First-principles data

Q: What does ωB97M-V//r2SCAN+rVV10 give for the reaction O-H* + Ti(NMe2)4 → O-Ti(NMe2)3* + HNMe2 (Ti(NMe2)4 = tetrakis(dimethylamido)titanium) at a full inhibitor layer of bis(dimethylamino)dimethylsilane (bound by SiMe2(NMe2)2 + H* → SiC4H12N* + C2H7N; 2.1 per nm²) on a-SiO2 (4.1 OH/nm²) (1.45 nm² supercell) (remark: not checked against measurements; one patch of a glass that a learned potential made; the slab has a lower form)?
A: The reaction energy from the separated reactants to the adsorbed products is -0.98 eV and the net reaction energy with reactants and products at infinite separation is -0.83 eV.

Task: estimate the r2SCAN+rVV10//rev-vdW-DF2 result for CHOH* → CH* + OH* on Si-terminated TaSi2(10-12) (remark: not checked against measurements; the surface itself rearranges).
Answer: reaction energy at infinite separation of the adsorbed species -1.99 eV

Task: estimate the optB88-vdW//rev-vdW-DF2 result for the reaction Rh(EtCp)(chd)* → Rh(chd)* + (EtCp)* on Rh(111) (chd: 1,3-cyclohexadiene) (remark: this method puts whole depositions too far uphill).
Answer: reaction energy at infinite separation of the adsorbed species -2.06 eV

Task: estimate the rev-vdW-DF2 result for cyclo[CH(SiH3)CHCHCHCH]* ⟶ (Cp)* + SiH3* on Mo3Si(110) with Si termination (remark: not checked against measurements).
Answer: reaction energy at infinite separation of the adsorbed species 0.03 eV

Q: What does rev-vdW-DF2 give for the dissociation of adsorbed CH2CCHC to adsorbed CH2CCC and H on Sc/Si-terminated ScSi(010) (unit cell with c < a < b) (remark: not checked against measurements)?
A: The reaction energy at infinite separation of the adsorbed species is 0.24 eV.

Q: What does rev-vdW-DF2 give for *SiCl2F → *SiCl2 + *F on Mo5Si3(110) (Si-terminated) (remark: not checked against measurements)?
A: The reaction energy at infinite separation of the adsorbed species is 0.01 eV.

Task: estimate the RPBE//rev-vdW-DF2 result for the reaction SiH2I* → SiHI* + H* on Ni/Si-terminated NiSi(010) (axes b < a < c) (remark: not checked against measurements).
Answer: reaction energy at infinite separation of the adsorbed species -0.63 eV

Task: estimate the optB88-vdW//rev-vdW-DF2 result for SiHI3* -> SiI3* + H* on δ-Ni2Si(100) with Ni termination, in the b < a < c setting (remark: not checked against measurements).
Answer: reaction energy at infinite separation of the adsorbed species -0.60 eV

Q: What does optB88-vdW//rev-vdW-DF2 give for the reaction N2O* → NO* + N* on Ru(0001) (remark: not checked against measurements)?
A: The reaction energy at infinite separation of the adsorbed species is -2.15 eV.

Q: What does optB88-vdW//rev-vdW-DF2 give for the reaction AlH3Cl* → AlH2Cl* + H* on Al/Ir-terminated IrAl(110) (remark: this method puts whole depositions too far uphill; a bond is so stretched that an adsorbate may be little more than its pieces)?
A: The reaction energy at infinite separation of the adsorbed species is -0.52 eV.

Task: estimate the ωB97M-V//r2SCAN+rVV10 result for the reaction [C2H5O]* + Hf(NMe2)4 → NMe2* + [C2H5O]Hf(NMe2)3 (Hf(NMe2)4 = tetrakis(dimethylamido)hafnium) at a full inhibitor layer of ethanol (bound by EtOH + OH* → C2H5O* + H2O; 4.7 per nm²) on a-Ta2O5 (4.7 OH/nm²) (1.27 nm² supercell) (remark: not checked against measurements; in the adsorbed product the ligand only bridges to the surface; one patch of a glass that a learned potential made; the slab has a lower form).
Answer: reaction energy from the separated reactants to the adsorbed products -1.72 eV

Task: estimate the r2SCAN+rVV10//rev-vdW-DF2 result for the reaction Ta(N(CH3)2)4(NH3)* → Ta(N(CH3)2)4* + NH3* on N-terminated ε-TaN(10-11) (remark: this method puts whole depositions too far uphill).
Answer: reaction energy at infinite separation of the adsorbed species -1.79 eV